Simulation summary

crystal	symmetry	method	remark	result	observed
HgIn2Se3	#12	HSE06 hybrid DFT	-	calculated smallest direct band-gap energy Eg,dir 1.95 eV	-
Ca3PbSe4	#221	r2SCAN+rVV10	-	calculated density 4.99 g/cm^3; decomposition energy (negative if stable) 13 meV atom⁻¹; cohesive energy Ec 4.48 eV/atom	-
CaGeN	#129	Boltzmann equation in r2SCAN	without scattering by electrons; metallic, and in good metals electrons carry most of the heat; the lattice part leaves out scattering by electrons, so may be too high	electronic thermal conductivity at room temperature from the Wiedemann–Franz law (r2SCAN) 34.00 W m-1 K-1; max/min LTC anisotropy at room temperature (DFT-r2SCAN + BTE) 1.15; r2SCAN phonon thermal conductivity κph in the direction of poorest heat conduction at room temperature 5.96 W m-1 K-1; Tr(κL)/3 at room temperature from DFT (r2SCAN) and the Boltzmann transport equation 6.26 W m-1 K-1	-
CdS	P63mc	HSE06 hybrid DFT	-	formation energy -0.77 eV/atom	CdS (wurtzite, P63mc): formation enthalpy = -144.3 kJ/mol, or -0.7478 eV/atom (298 K)
hexagonal BaSe3Ti	-	r2SCAN+rVV10	-	current spin polarisation (positive for majority spin) 0.00 %; root-mean-square Fermi speed ⟨v_F²⟩^(1/2) 2.77 10⁵ m/s; minimum plasma frequency over all directions 1.02 eV; ρ0λ 87.2 10⁻¹⁶ Ω m²; resistivity times electron mean free path along the axis where the product is smallest 52.1 10⁻¹⁶ Ω m²; highest ρλ among the transport axes 131.3 10⁻¹⁶ Ω m²	-
In7GaSb8	F-43m	r2SCAN+rVV10	without scattering by electrons	lattice thermal conductivity along the a axis at room temperature from the Boltzmann transport equation with r2SCAN 11.28 W m-1 K-1; r2SCAN lattice thermal conductivity κL in the b direction at room temperature from the phonon Boltzmann equation 11.28 W m-1 K-1; κL along c at room temperature (r2SCAN-BTE) 11.28 W m-1 K-1; isotopically pure average lattice thermal conductivity at room temperature (r2SCAN, BTE) 11.34 W m-1 K-1; largest eigenvalue of κ_lat (r2SCAN, phonon BTE, T = 300 K) 11.28 W m-1 K-1	-
BaCa2MgO8Si2	#147	HSE06 hybrid DFT	-	calculated smallest direct band-gap energy Eg,dir 7.05 eV; calculated Eg (with SOC) 6.93 eV; calculated density 4.07 g/cm^3; decomposition energy (negative if stable) 12 meV atom⁻¹	-
ilmenite-type CuVO3	R-3	r2SCAN+rVV10	-	mean atomic volume 9.7 Å³ per atom	-
As4BrLa5	#87	isotropic Eliashberg theory in r2SCAN	-	superconducting transition temperature from isotropic Eliashberg theory 0.0 K	-
AsBi2Se	#166	r2SCAN+rVV10	-	compression modulus 68 GPa	-
A-site-ordered perovskite Al4Mn3O12Y	-	r2SCAN+U	-	compression modulus 229 GPa	-
Ag2GeRaS4	#121	r2SCAN+rVV10	-	magnetization M 0.00 μB/atom	-
Ho6Se4Zn	#63	r2SCAN+rVV10	-	formation energy -1.54 eV/atom	-
LiO4TiV	#78	r2SCAN+U	-	modulus of rigidity (G) 73 GPa; modulus of elasticity in tension 185 GPa	-
Bi2NiO6	P42/mnm	HSE06 hybrid DFT	-	κ-weighted median phonon MFP (HSE06, BTE, 300 K) 56.6 nm; four-phonon scattering fraction for heat-carrying phonons at room temperature (BTE, HSE06) 4.7 %	-
N5ScTi4	#12	r2SCAN meta-GGA	-	line resistivity at 8 nm linewidth and 300 K (square cross-section, r2SCAN) 30.5 uOhm cm	-